Relaxed structures from a DFT study of Ge on Si's site next to a vacancy of C in SiC (P63mc)

They can include metastable forms and reference structures, such as a clean host or a free molecule. Learned potentials proposed many of the starting structures, and made any amorphous part.

A periodic cell (C199GeSi199, charge +1, net moment 1 μB), relaxed in HSE06:
399
Lattice="15.3638 0 0 -7.6819 13.3055 0 0 0 20.1123" pbc="T T T"
Si 7.681 2.659 -0.002
Si -3.071 5.318 0.002
Si -0.003 5.318 0.002
Si 3.072 5.319 -0.001
Si 6.145 5.32 -0.001
Si 9.218 5.32 -0.001
Si -4.608 7.98 -0.001
Si -1.537 7.982 -0.001
Si 1.535 7.981 -0.002
C 13.827 2.648 1.882
C 1.538 2.658 1.881
C 4.609 2.659 1.885
C 7.683 2.659 1.887
C 10.752 2.659 1.88
C -3.068 5.313 1.897
C -0.006 5.313 1.897
C 3.071 5.318 1.887
C 6.145 5.319 1.886
C 9.219 5.318 1.887
C -4.607 7.977 1.887
C -1.538 7.981 1.886
C 1.534 7.978 1.885
C 4.608 7.978 1.885
C 7.682 7.978 1.885
C -3.073 10.642 1.885
C -0.001 10.642 1.885
C 3.071 10.637 1.882
C 6.145 10.637 1.882
C 9.22 10.637 1.882
C -4.608 13.302 1.882
C -1.536 13.304 1.885
C 1.535 13.303 1.884
C 4.607 13.293 1.876
C 7.683 13.294 1.878
Si 0.007 1.76 2.487
Si 3.075 1.769 2.509
Si 6.146 1.772 2.513
Si 9.218 1.771 2.512
Si 12.282 1.76 2.484
Si -1.537 4.415 2.519
Si 1.537 4.431 2.513
Si 4.609 4.432 2.513
Si 7.681 4.433 2.513
Si 10.753 4.431 2.512
Si -3.07 7.092 2.515
Si -0.003 7.094 2.511
Si 3.071 7.092 2.513
Si 6.145 7.092 2.513
Si 9.219 7.093 2.513
Si -4.607 9.752 2.511
Si -1.537 9.756 2.512
Si 1.534 9.752 2.511
Si 4.607 9.751 2.51
Si 7.683 9.751 2.51
Si -6.14 12.409 2.505
Si -3.071 12.416 2.511
Si -0.001 12.416 2.512
Si 3.067 12.409 2.505
Si 6.145 12.408 2.502
C 0.02 1.745 4.386
C 12.267 1.743 4.38
C 3.073 1.771 4.403
C 6.147 1.775 4.408
C 9.223 1.774 4.41
C 1.532 4.43 4.408
C 4.607 4.434 4.407
C 7.683 4.434 4.407
C 10.757 4.43 4.408
C -3.066 7.084 4.41
C -0.007 7.091 4.401
C 3.069 7.092 4.407
C 6.145 7.093 4.406
C 9.221 7.092 4.407
C -4.604 9.75 4.405
C -1.537 9.758 4.405
C 1.532 9.751 4.404
C 4.607 9.752 4.404
C 7.683 9.752 4.404
C -6.137 12.405 4.397
C -3.071 12.418 4.404
C 0 12.419 4.405
C 3.064 12.405 4.397
C 6.145 12.409 4.398
C -1.537 4.384 4.453
Si 13.822 2.559 4.946
Si 6.146 0.001 5.026
Si 1.538 2.656 5.015
Si 4.608 2.661 5.025
Si 7.684 2.661 5.025
Si 10.76 2.661 5.019
Si 0 5.322 5.023
Si 3.071 5.32 5.027
Si 6.144 5.321 5.026
Si 9.218 5.321 5.026
Si 12.29 5.312 5.029
Si -4.606 7.978 5.026
Si -1.536 7.987 5.027
Si 1.533 7.979 5.025
Si 4.607 7.978 5.026
Si 7.682 7.978 5.025
Si -3.072 10.645 5.026
Si -0.001 10.645 5.025
Si 3.068 10.634 5.022
Si 6.145 10.633 5.02
Si 9.222 10.634 5.022
Si -4.606 13.302 5.023
Si 1.536 13.303 5.024
Si 4.598 13.279 5.004
Si 7.693 13.28 5.005
C 3.073 0 6.91
C 6.147 0.007 6.913
C 9.225 0.009 6.911
C 1.513 2.637 6.894
C 4.6 2.663 6.913
C 7.698 2.664 6.914
C 10.824 2.665 6.913
C -3.06 5.343 6.917
C 3.063 5.323 6.915
C 6.145 5.322 6.914
C 9.225 5.324 6.915
C -0.015 5.397 6.895
C -4.606 7.989 6.914
C -1.541 8.011 6.914
C 1.535 7.994 6.913
C 4.607 7.981 6.913
C 7.683 7.981 6.913
C -6.144 10.645 6.91
C 3.071 10.646 6.91
C 6.145 10.641 6.908
C -3.074 10.654 6.913
C 0.002 10.656 6.912
C -7.669 13.3 6.892
C 4.595 13.298 6.891
Si 13.825 0.824 7.477
Si 1.543 0.882 7.541
Si 4.609 0.889 7.542
Si 7.684 0.89 7.543
Si 10.758 0.888 7.545
Si 3.055 3.554 7.547
Si 6.147 3.552 7.545
Si 9.235 3.559 7.55
Si 4.607 6.208 7.545
Si 7.68 6.209 7.545
Si -3.075 8.887 7.545
Si 0.001 8.886 7.545
Si 3.074 8.872 7.544
Si 6.145 8.865 7.542
Si 9.216 8.871 7.544
Si -4.609 11.535 7.542
Si -1.536 11.539 7.543
Si 1.538 11.538 7.542
Si 4.61 11.517 7.542
Si 7.68 11.517 7.542
Ge -0.108 3.575 7.585
Si 12.29 3.627 7.615
Si 1.54 6.225 7.551
Si 10.746 6.223 7.553
Si -1.537 6.257 7.55
C 1.537 0.895 9.429
C 4.608 0.891 9.433
C 7.682 0.892 9.433
C 10.754 0.895 9.431
C 13.825 0.922 9.378
C 3.066 3.552 9.435
C 6.145 3.551 9.434
C 9.222 3.553 9.436
C -1.536 6.222 9.44
C 1.534 6.217 9.439
C 4.607 6.211 9.435
C 7.682 6.212 9.435
C 10.754 6.218 9.439
C -3.074 8.879 9.436
C 0.001 8.879 9.436
C 3.074 8.876 9.434
C 6.145 8.874 9.433
C 9.216 8.876 9.434
C -4.611 11.537 9.433
C -1.537 11.537 9.434
C 1.538 11.538 9.433
C 4.611 11.54 9.429
C 7.678 11.54 9.428
C -0.003 3.563 9.53
C 12.29 3.564 9.467
Si 0.003 0.012 10.039
Si 12.288 0.01 10.041
Si 3.074 0.004 10.057
Si 6.145 0.005 10.057
Si 9.215 0.003 10.057
Si -1.539 2.67 10.09
Si 1.544 2.662 10.077
Si 4.608 2.664 10.057
Si 7.68 2.664 10.057
Si 10.745 2.661 10.07
Si -3.072 5.349 10.076
Si 0 5.348 10.086
Si 3.071 5.327 10.061
Si 6.144 5.325 10.058
Si 9.217 5.328 10.062
Si -4.611 7.995 10.061
Si -1.536 7.999 10.063
Si 1.536 7.993 10.06
Si 4.608 7.986 10.058
Si 7.681 7.987 10.058
Si 3.072 10.65 10.056
Si 6.145 10.647 10.056
Si -6.146 10.651 10.056
Si -3.073 10.652 10.058
Si 0 10.652 10.058
C -0.007 0.009 11.927
C 3.071 0.005 11.941
C 6.145 0.005 11.941
C 9.219 0.005 11.94
C 12.295 0.008 11.928
C 4.608 2.665 11.942
C 7.682 2.665 11.941
C 10.754 2.664 11.948
C 3.071 5.326 11.944
C 6.145 5.325 11.942
C 9.218 5.326 11.944
C -4.61 7.989 11.944
C -1.537 7.991 11.946
C 1.536 7.989 11.945
C 4.608 7.986 11.942
C 7.681 7.986 11.942
C -6.148 10.649 11.939
C 3.074 10.649 11.939
C 6.145 10.648 11.939
C -3.074 10.65 11.942
C 0 10.65 11.942
C 1.539 2.662 11.955
C 13.821 2.66 11.959
C -3.073 5.33 11.952
C -0.002 5.335 11.961
Si 0 1.776 12.578
Si 3.075 1.776 12.578
Si 6.145 1.778 12.572
Si 9.215 1.777 12.575
Si 12.286 1.775 12.581
Si -1.537 4.442 12.583
Si 1.537 4.44 12.58
Si 4.608 4.439 12.573
Si 7.68 4.439 12.573
Si 10.753 4.44 12.577
Si -3.073 7.106 12.579
Si 0 7.108 12.583
Si 3.072 7.101 12.574
Si 6.145 7.099 12.572
Si 9.217 7.101 12.574
Si -4.61 9.763 12.572
Si -1.537 9.765 12.574
Si 1.536 9.763 12.573
Si 4.609 9.76 12.571
Si 7.681 9.76 12.57
Si -6.148 12.424 12.565
Si -3.074 12.423 12.572
Si -0.001 12.423 12.572
Si 3.074 12.423 12.566
Si 6.145 12.422 12.566
C -0.001 1.775 14.466
C 3.074 1.776 14.466
C 6.145 1.777 14.462
C 9.217 1.776 14.464
C 12.288 1.774 14.467
C -1.538 4.437 14.469
C 1.536 4.437 14.468
C 4.608 4.437 14.464
C 7.681 4.437 14.464
C 10.754 4.437 14.466
C -3.073 7.1 14.467
C -0.001 7.102 14.47
C 3.072 7.098 14.464
C 6.145 7.098 14.463
C 9.218 7.098 14.464
C -4.61 9.76 14.463
C -1.537 9.761 14.464
C 1.536 9.76 14.463
C 4.609 9.759 14.461
C 7.681 9.759 14.461
C -6.148 12.422 14.457
C -3.074 12.421 14.462
C 0 12.421 14.462
C 3.074 12.421 14.458
C 6.145 12.421 14.457
Si -0.001 0 15.084
Si 3.072 0.001 15.084
Si 6.145 0.002 15.084
Si 9.218 0.001 15.083
Si 12.29 0 15.084
Si -1.538 2.662 15.087
Si 1.537 2.662 15.087
Si 4.61 2.663 15.086
Si 7.68 2.663 15.085
Si 10.753 2.663 15.087
Si -3.074 5.325 15.088
Si 0 5.326 15.089
Si 3.073 5.325 15.087
Si 6.145 5.324 15.085
Si 9.217 5.325 15.086
Si -4.61 7.986 15.086
Si -1.537 7.988 15.089
Si 1.537 7.987 15.088
Si 4.609 7.985 15.084
Si 7.681 7.985 15.084
Si -6.147 10.647 15.082
Si -3.074 10.647 15.085
Si 0 10.647 15.085
Si 3.073 10.646 15.082
Si 6.145 10.646 15.081
C 3.072 -0.001 16.969
C 6.145 0 16.969
C 9.218 0 16.968
C -1.537 2.66 16.972
C 1.536 2.661 16.971
C 4.609 2.661 16.971
C 7.681 2.661 16.97
C 10.754 2.661 16.971
C -3.073 5.323 16.973
C -0.001 5.322 16.973
C 3.072 5.323 16.972
C 6.145 5.322 16.971
C 9.218 5.323 16.972
C -4.61 7.983 16.972
C -1.537 7.984 16.974
C 1.536 7.983 16.973
C 4.609 7.983 16.97
C 7.682 7.983 16.97
C -6.146 10.644 16.968
C -3.073 10.645 16.97
C -0.001 10.645 16.97
C 3.072 10.644 16.968
C 6.145 10.643 16.967
C -7.683 13.304 16.969
C 4.609 13.304 16.969
Si 1.536 0.886 17.596
Si 4.609 0.887 17.597
Si 7.681 0.887 17.597
Si 10.754 0.886 17.596
Si 13.827 0.885 17.596
Si 0 3.548 17.598
Si 3.073 3.548 17.598
Si 6.145 3.548 17.599
Si 9.217 3.548 17.598
Si 12.29 3.548 17.598
Si -1.537 6.209 17.601
Si 1.535 6.209 17.601
Si 4.609 6.209 17.599
Si 7.681 6.209 17.599
Si 10.755 6.209 17.601
Si -3.074 8.871 17.6
Si 0 8.871 17.6
Si 3.073 8.87 17.598
Si 6.145 8.869 17.597
Si 9.218 8.869 17.598
Si -4.61 11.531 17.597
Si -1.537 11.532 17.598
Si 1.536 11.531 17.597
Si 4.609 11.529 17.595
Si 7.681 11.529 17.595
C 1.536 0.884 19.488
C 4.609 0.885 19.489
C 7.682 0.886 19.489
C 10.754 0.884 19.488
C 13.827 0.882 19.488
C -0.001 3.545 19.491
C 3.073 3.546 19.49
C 6.146 3.546 19.491
C 9.217 3.547 19.49
C 12.291 3.545 19.491
C -1.537 6.207 19.495
C 1.534 6.205 19.495
C 4.608 6.206 19.491
C 7.682 6.206 19.491
C 10.757 6.205 19.495
C -3.073 8.869 19.491
C -0.001 8.869 19.492
C 3.072 8.867 19.489
C 6.145 8.866 19.489
C 9.219 8.866 19.49
C -4.61 11.529 19.489
C -1.537 11.53 19.49
C 1.536 11.53 19.489
C 4.609 11.525 19.486
C 7.682 11.526 19.487
Si 1.538 2.659 20.105
Si 4.61 2.659 20.11
Si 10.752 2.659 20.104
Si 13.827 2.656 20.103
Si 4.608 7.98 20.11
Si 7.682 7.98 20.11
Si -3.073 10.643 20.11
Si -0.001 10.643 20.11
Si 3.071 10.64 20.107
Si 6.145 10.639 20.106
Si 9.219 10.64 20.107
Si -4.608 13.303 20.107
Si -1.537 13.304 20.11
Si 1.535 13.303 20.108
Si 4.608 13.298 20.101
Si 7.683 13.299 20.102

A periodic cell (C199GeSi199), relaxed in HSE06:
399
Lattice="15.3638 0 0 -7.6819 13.3055 0 0 0 20.1123" pbc="T T T"
Si 6.149 0.002 -0.002
Si 9.223 0.003 0.004
Si 12.299 0.012 0.013
Si 7.691 2.663 0.002
Si 10.769 2.662 0.013
Si 6.153 5.326 -0.002
Si 9.226 5.325 0.003
Si -4.604 7.986 0.001
Si 4.616 7.989 -0.002
Si 7.688 7.987 0.001
Si -6.141 10.648 0.001
Si 0.003 10.647 -0.002
Si 3.079 10.651 0.002
Si 6.151 10.65 0.003
C 0.008 0.004 1.879
C 3.079 0 1.88
C 6.152 0.002 1.884
C 9.227 0.005 1.89
C 12.304 0.022 1.91
C -1.513 2.675 1.883
C 1.559 2.67 1.87
C 4.627 2.667 1.876
C 7.698 2.664 1.888
C 10.78 2.662 1.91
C -3.066 5.327 1.879
C 0.019 5.338 1.87
C 3.088 5.331 1.878
C 6.157 5.327 1.884
C 9.23 5.325 1.89
C -4.602 7.986 1.889
C -1.533 7.989 1.88
C 1.55 7.997 1.876
C 4.619 7.992 1.884
C 7.69 7.988 1.887
C -6.14 10.65 1.889
C -3.07 10.647 1.884
C 0.005 10.649 1.884
C 3.083 10.657 1.888
C 6.153 10.653 1.89
Si 0.027 1.781 2.49
Si 3.096 1.775 2.496
Si 6.16 1.776 2.512
Si 9.235 1.777 2.523
Si 1.553 4.445 2.5
Si 4.622 4.44 2.509
Si 7.693 4.438 2.516
Si 10.767 4.439 2.522
Si -1.517 4.456 2.49
Si -3.065 7.096 2.517
Si 0.012 7.116 2.496
Si 3.083 7.105 2.509
Si 6.154 7.101 2.514
Si 9.225 7.099 2.517
Si -4.605 9.76 2.518
Si -1.533 9.762 2.512
Si 1.545 9.769 2.512
Si 4.617 9.766 2.516
Si 7.687 9.763 2.517
Si -6.142 12.425 2.517
Si -3.067 12.42 2.512
Si 0.006 12.422 2.514
Si 3.084 12.432 2.523
Si 6.155 12.428 2.522
Si 12.334 1.799 2.556
C 0.066 1.778 4.366
C 3.118 1.768 4.378
C 6.167 1.774 4.403
C 9.246 1.776 4.415
C 1.555 4.446 4.392
C 4.623 4.439 4.401
C 7.694 4.435 4.408
C 10.769 4.434 4.415
C -1.5 4.491 4.366
C -3.066 7.088 4.415
C 0.017 7.138 4.378
C 3.083 7.107 4.401
C 6.152 7.1 4.406
C 9.223 7.095 4.409
C -4.61 9.757 4.411
C -1.537 9.761 4.404
C 1.547 9.777 4.403
C 4.615 9.768 4.408
C 7.683 9.763 4.409
C -6.15 12.429 4.415
C -3.07 12.417 4.404
C 0.003 12.421 4.406
C 3.088 12.442 4.415
C 6.152 12.432 4.415
C 12.383 1.827 4.503
Si -0.006 0.028 5.034
Si 3.078 0.001 5.023
Si 6.147 0 5.026
Si 9.22 0.001 5.032
Si 1.601 2.657 4.988
Si 4.634 2.663 5.021
Si 7.699 2.661 5.03
Si -1.356 2.766 5.038
Si -3.052 5.304 5.034
Si 3.088 5.331 5.019
Si 6.156 5.325 5.027
Si 9.229 5.32 5.031
Si 0.028 5.38 4.988
Si -4.604 7.978 5.03
Si -1.532 7.988 5.023
Si 1.55 8.004 5.021
Si 4.617 7.992 5.027
Si 7.687 7.986 5.028
Si -3.073 10.644 5.028
Si 0 10.647 5.026
Si -6.148 10.652 5.03
Si 3.081 10.66 5.03
Si 6.149 10.655 5.031
Si 12.309 0.02 5.054
Si 10.781 2.668 5.054
C 15.282 0.105 6.924
C 1.629 2.629 6.856
C 10.705 2.627 6.931
C 4.623 2.661 6.907
C 7.674 2.654 6.916
C 12.34 5.199 6.924
C 3.084 5.329 6.904
C 6.153 5.323 6.913
C 9.222 5.309 6.918
C 0.018 5.418 6.856
C -1.549 7.975 6.909
C 1.543 7.996 6.907
C 4.613 7.989 6.913
C 7.682 7.984 6.914
C 10.761 7.956 6.916
C -3.085 10.638 6.913
C -0.014 10.633 6.912
C 3.062 10.641 6.916
C 6.136 10.655 6.918
C 9.198 10.664 6.916
C -4.623 13.299 6.909
C -1.553 13.299 6.912
C 1.502 13.286 6.918
C 4.554 13.28 6.931
Ge -0.061 3.513 7.281
Si 1.523 0.895 7.531
Si 4.596 0.886 7.538
Si 7.66 0.879 7.545
Si 6.147 3.547 7.542
Si 3.09 3.555 7.529
Si -1.536 6.194 7.531
Si 1.551 6.222 7.529
Si 4.616 6.213 7.539
Si 7.688 6.209 7.544
Si 10.776 6.155 7.547
Si -3.077 8.863 7.54
Si -0.007 8.86 7.538
Si 3.072 8.872 7.542
Si 6.148 8.876 7.544
Si 9.214 8.868 7.544
Si -4.618 11.532 7.54
Si -1.549 11.524 7.541
Si 1.519 11.517 7.545
Si 7.646 11.577 7.547
Si 10.703 0.858 7.554
Si 13.648 0.97 7.635
Si 12.273 3.352 7.635
Si 9.199 3.538 7.555
Si 4.591 11.52 7.555
C 1.52 0.88 9.422
C 4.596 0.884 9.431
C 7.666 0.881 9.438
C 10.732 0.874 9.447
C -0.064 3.512 9.374
C 3.056 3.545 9.42
C 6.133 3.545 9.434
C 9.2 3.54 9.445
C -1.551 6.199 9.422
C 1.525 6.197 9.42
C 4.604 6.206 9.431
C 7.678 6.206 9.436
C 10.75 6.197 9.436
C -3.08 8.864 9.432
C -0.009 8.861 9.431
C 3.064 8.861 9.434
C 6.141 8.869 9.436
C 9.213 8.867 9.434
C -4.618 11.529 9.432
C -1.547 11.526 9.434
C 1.523 11.521 9.438
C 4.593 11.52 9.445
C 7.669 11.534 9.436
C 13.794 0.864 9.496
C 12.254 3.531 9.496
Si 1.504 2.656 10.015
Si -0.021 5.297 10.015
Si 3.063 5.317 10.046
Si -1.545 7.973 10.05
Si -4.623 13.303 10.05
Si 10.723 2.645 10.085
Si 13.799 2.645 10.08
Si 4.593 2.658 10.05
Si 7.664 2.655 10.061
Si 6.139 5.319 10.055
Si 9.211 5.315 10.06
Si 12.28 5.314 10.064
Si 1.526 7.971 10.05
Si 4.603 7.979 10.055
Si 7.677 7.981 10.056
Si 10.749 7.976 10.052
Si -3.083 10.639 10.054
Si -0.013 10.635 10.055
Si 3.058 10.633 10.061
Si 6.135 10.642 10.06
Si 9.209 10.643 10.052
Si -1.551 13.3 10.055
Si 1.516 13.294 10.064
Si 4.579 13.286 10.085
Si 7.669 13.3 10.064
C 1.519 2.66 11.917
C 4.598 2.659 11.936
C 7.67 2.655 11.947
C -0.01 5.307 11.917
C 3.066 5.318 11.934
C 6.14 5.319 11.941
C 9.212 5.318 11.945
C 12.284 5.319 11.949
C -1.544 7.976 11.937
C 1.529 7.976 11.936
C 4.604 7.98 11.941
C 7.676 7.98 11.942
C 10.748 7.978 11.939
C -3.081 10.64 11.94
C -0.01 10.637 11.942
C 3.062 10.638 11.947
C 6.138 10.642 11.945
C 9.21 10.642 11.939
C -4.62 13.303 11.937
C -1.548 13.301 11.942
C 1.522 13.298 11.95
C 7.675 13.302 11.949
C 10.737 2.65 11.963
C 13.817 2.656 11.96
C 4.591 13.296 11.963
Si -0.007 1.771 12.572
Si 3.059 1.774 12.557
Si 6.134 1.77 12.57
Si 9.203 1.765 12.583
Si 12.279 1.767 12.583
Si -1.542 4.431 12.572
Si 1.527 4.43 12.556
Si 4.602 4.433 12.565
Si 7.675 4.431 12.572
Si 10.747 4.43 12.577
Si -3.08 7.092 12.571
Si -0.007 7.085 12.557
Si 3.067 7.091 12.565
Si 6.14 7.093 12.57
Si 9.212 7.092 12.572
Si 1.527 9.749 12.57
Si -4.617 9.753 12.568
Si -1.545 9.75 12.568
Si 4.602 9.754 12.572
Si 7.676 9.755 12.572
Si -6.153 12.415 12.571
Si -3.083 12.415 12.568
Si -0.013 12.411 12.573
Si 3.057 12.41 12.583
Si 6.137 12.415 12.577
C -0.002 1.772 14.464
C 3.066 1.774 14.453
C 6.14 1.772 14.462
C 9.211 1.77 14.472
C 12.286 1.771 14.472
C -1.539 4.434 14.464
C 1.532 4.433 14.452
C 4.606 4.434 14.458
C 7.679 4.433 14.464
C 10.751 4.432 14.468
C -3.077 7.095 14.463
C -0.004 7.091 14.453
C 3.07 7.095 14.458
C 6.143 7.095 14.462
C 9.215 7.094 14.464
C -4.614 9.755 14.46
C -1.541 9.754 14.46
C 1.532 9.754 14.462
C 4.605 9.756 14.464
C 7.678 9.756 14.464
C -6.149 12.416 14.463
C -3.078 12.417 14.46
C -0.006 12.415 14.465
C 3.065 12.415 14.472
C 6.141 12.417 14.468
Si 3.069 0 15.079
Si 15.361 -0.001 15.085
Si 1.534 2.661 15.079
Si 4.604 2.66 15.078
Si 7.677 2.659 15.087
Si 10.75 2.659 15.09
Si 13.825 2.66 15.085
Si -0.002 5.32 15.079
Si 3.07 5.321 15.076
Si 6.143 5.321 15.082
Si 9.215 5.32 15.086
Si 12.288 5.321 15.085
Si -1.539 7.98 15.079
Si 1.533 7.98 15.079
Si 4.606 7.982 15.082
Si 7.679 7.982 15.084
Si 10.751 7.982 15.083
Si -3.077 10.642 15.081
Si -0.005 10.641 15.084
Si 3.068 10.641 15.087
Si 6.142 10.643 15.086
Si 9.215 10.643 15.083
Si -1.542 13.304 15.084
Si 1.53 13.302 15.091
Si 4.604 13.303 15.09
C 0 0.001 16.971
C 3.073 0.001 16.966
C 6.146 0 16.97
C 9.218 0 16.976
C 12.291 0.001 16.975
C -1.535 2.662 16.971
C 1.539 2.663 16.966
C 4.611 2.662 16.965
C 7.683 2.662 16.974
C 10.755 2.661 16.975
C -3.072 5.322 16.971
C 0.003 5.324 16.966
C 3.075 5.324 16.963
C 6.147 5.323 16.968
C 9.219 5.321 16.973
C -4.609 7.984 16.969
C -1.535 7.984 16.966
C 1.537 7.985 16.965
C 4.61 7.985 16.968
C 7.683 7.984 16.971
C -6.145 10.644 16.969
C -3.073 10.645 16.967
C 0 10.645 16.97
C 3.074 10.646 16.974
C 6.145 10.646 16.973
Si 1.538 0.889 17.595
Si 4.61 0.888 17.596
Si 7.682 0.888 17.602
Si 10.756 0.888 17.606
Si 13.829 0.888 17.6
Si 6.148 3.549 17.597
Si 9.221 3.548 17.605
Si 12.293 3.549 17.6
Si 0.003 3.55 17.594
Si 3.076 3.551 17.592
Si -1.534 6.21 17.595
Si 1.54 6.211 17.592
Si 4.612 6.211 17.595
Si 7.684 6.21 17.6
Si 10.756 6.21 17.599
Si -3.072 8.871 17.596
Si 0.001 8.871 17.596
Si 3.075 8.872 17.597
Si 6.147 8.872 17.6
Si 9.22 8.871 17.599
Si -4.609 11.532 17.596
Si -1.536 11.532 17.597
Si 1.537 11.532 17.602
Si 4.61 11.535 17.605
Si 7.683 11.532 17.599
C 1.542 0.89 19.486
C 4.614 0.89 19.488
C 7.687 0.889 19.493
C 10.761 0.891 19.499
C 13.833 0.892 19.493
C 9.229 3.549 19.5
C 0.009 3.553 19.485
C 3.083 3.554 19.482
C 6.155 3.552 19.488
C 12.298 3.551 19.493
C -1.531 6.213 19.486
C 1.546 6.216 19.482
C 4.618 6.214 19.487
C 7.689 6.212 19.492
C 10.759 6.213 19.49
C -3.07 8.873 19.487
C 0.004 8.873 19.488
C 3.08 8.877 19.488
C 6.151 8.875 19.492
C 9.223 8.873 19.492
C -4.606 11.533 19.487
C -1.533 11.533 19.489
C 1.54 11.535 19.493
C 4.615 11.541 19.5
C 7.687 11.534 19.49
Si 0.006 0.002 20.108
Si 3.077 0.001 20.107
Si -1.527 2.667 20.109
Si 1.548 2.667 20.1
Si 4.619 2.665 20.105
Si -3.068 5.327 20.108
Si 0.011 5.33 20.1
Si 3.082 5.328 20.105
Si -1.533 7.987 20.107
Si 1.545 7.99 20.105
Si -3.07 10.646 20.11
